Simulation summary

| crystal | symmetry | system | theory | result |
|---|---|---|---|---|
| Sr4Sb2S | #139 | - | PET-MAD-S 1.6 (machine-learned potential) | elastic stiffness coefficient c44 3.59 GPa; ν_VRH 0.336 |
| Al2GaN2As | #107 | - | PET-OMAD-S (machine-learned potential) | elastic stiffness coefficient c44 51.35 GPa; ν_VRH 0.329; polycrystalline P-wave velocity 6.109 km/s; transverse wave speed c_T in a polycrystalline solid 3.087 km/s; Debye temperature Θ_D from the average sound velocity 444.6 K |
| CaPb4Se5 | #87 | - | PET-OMat-S (machine-learned potential) | elastic stiffness coefficient c44 15.22 GPa; ν_VRH 0.271; polycrystalline P-wave velocity 3.339 km/s; transverse wave speed c_T in a polycrystalline solid 1.870 km/s; Debye temperature Θ_D from the average sound velocity 200.8 K |
| Ti5Ni4Al | #123 | - | MACE-MPA-0 (machine-learned potential) | elastic stiffness coefficient c44 57.12 GPa; ν_VRH 0.379; polycrystalline P-wave velocity 5.592 km/s; transverse wave speed c_T in a polycrystalline solid 2.466 km/s; Debye temperature Θ_D from the average sound velocity 342.2 K |
| BaCo3Cu2 | P6/mmm | - | MACE-MPA-0 (machine-learned potential) | elastic stiffness coefficient c44 45.37 GPa; ν_VRH 0.341; polycrystalline P-wave velocity 4.269 km/s; transverse wave speed c_T in a polycrystalline solid 2.095 km/s; Debye temperature Θ_D from the average sound velocity 277.2 K |
| Mn5Ni | #189 | - | SevenNet-l3i5 (machine-learned potential) | elastic stiffness coefficient c44 64.23 GPa; ν_VRH 0.395; polycrystalline P-wave velocity 7.391 km/s; transverse wave speed c_T in a polycrystalline solid 3.078 km/s; Debye temperature Θ_D from the average sound velocity 465.9 K |
| Hf2Ti2C3O | #166 | at 15 GPa | PET-OMAD-S (machine-learned potential) | elastic stiffness coefficient c44 197.4 GPa; ν_VRH 0.245; polycrystalline P-wave velocity 7.128 km/s; transverse wave speed c_T in a polycrystalline solid 4.145 km/s; Debye temperature Θ_D from the average sound velocity 627.7 K |
| FeBi2PbO6 | #146 | R3 order with 29% unlike pairs | PET-OMat-S (machine-learned potential) | elastic stiffness coefficient c44 30.10 GPa; maximum zone-centre vibrational frequency of the computational cell 563.4 cm^-1; energy per atom referenced to the R3-ordered phase with 100% unlike pairs -22.54 meV per atom; ν_VRH 0.344; polycrystalline P-wave velocity 3.848 km/s; transverse wave speed c_T in a polycrystalline solid 1.875 km/s |
| ordered SnS0.25Se0.5Te0.25 | #123 | - | DFT (LDA) | elastic stiffness coefficient c44 16.48 GPa; ν_VRH 0.274; polycrystalline P-wave velocity 4.046 km/s; transverse wave speed c_T in a polycrystalline solid 2.258 km/s; Debye temperature Θ_D from the average sound velocity 250.0 K |
| TaGe | Fm-3m | - | AM05 | elastic stiffness coefficient c44 27.40 GPa; ν_VRH 0.326; polycrystalline P-wave velocity 4.596 km/s; transverse wave speed c_T in a polycrystalline solid 2.337 km/s; Debye temperature Θ_D from the average sound velocity 299.6 K |
| Hf2AuNiCu2In2 | #115 | - | SevenNet-l3i5 (machine-learned potential) | elastic stiffness coefficient c44 37.07 GPa; ν_VRH 0.397; polycrystalline P-wave velocity 3.587 km/s; transverse wave speed c_T in a polycrystalline solid 1.483 km/s; Debye temperature Θ_D from the average sound velocity 194.6 K |
| Ba2ZrPbO6 | P4/mmm | - | MACE-MPA-0 (machine-learned potential) | elastic stiffness coefficient c44 57.91 GPa; ν_VRH 0.270; polycrystalline P-wave velocity 5.428 km/s; transverse wave speed c_T in a polycrystalline solid 3.048 km/s; Debye temperature Θ_D from the average sound velocity 401.4 K |